Calculated properties

| Crystal | Case | Functional | Remark | Result |
|---|---|---|---|---|
| amorphous InGaZnO_x (In/Ga/Zn molar ratio 2/3/1) | O atom (bonded to 1 In and 2 Ga; 2.99 Å from the defect) at an O vacancy holding one H (charge +1; as H on metal; the missing O was bonded to 1 In and 2 Ga; nearest metals Ga at 1.6 Å, In at 2.5 Å, Ga at 2.8 Å, Ga at 2.8 Å and In at 3.2 Å) | r2SCAN | such values missed their lab check; a learned potential made the glass; includes a lasting rearrangement of the glass | C_Q (e²qQ/h) of ¹⁷O 4.73 MHz; electric field gradient asymmetry parameter 0.32 |
| amorphous InGaZnO_x (In/Ga/Zn molar ratio 2/1/2) | O atom (bonded to 2 In and 1 Zn at 1.90 to 2.08 Å), non-defective cell, melt-quench realization 5 | LAK on r2SCAN geometries | such values missed their lab check; a learned potential made the glass | C_Q (e²qQ/h) of ¹⁷O 4.06 MHz |
| amorphous InGaZnO_x (In/Ga/Zn molar ratio 10/1/1) | O atom (bonded to 2 In and 1 Ga; 3.31 Å from the defect) at an O vacancy with one H 2.3 Å away (charge -1; as H on metal; the missing O was bonded to 3 In; the metals nearest to the vacant site are In at 1.5 Å, In at 1.9 Å, In at 2.3 Å, In at 3.1 Å and In at 3.5 Å) | LAK on r2SCAN geometries | such values missed their lab check; a learned potential made the glass; it may ionize in a larger cell; metals trap two of the electrons, and in HSE06 such forms are almost never as stable as charge +1; the sign means little, as η is near 1 | C_Q (e²qQ/h) of ¹⁷O -3.29 MHz |
| amorphous indium-gallium oxide (1:1 In:Ga) | O atom (bonded to 2 In and 1 Ga; 3.61 Å from the defect) at interstitial H (charge +1; as a hydroxyl; nearest metals In at 2.5 Å, In at 2.6 Å, In at 2.7 Å, Ga at 2.8 Å and Ga at 2.8 Å) | r2SCAN | such values missed their lab check; a learned potential made the glass; includes a lasting rearrangement of the glass | C_Q (e²qQ/h) of ¹⁷O 5.55 MHz; electric field gradient asymmetry parameter 0.27 |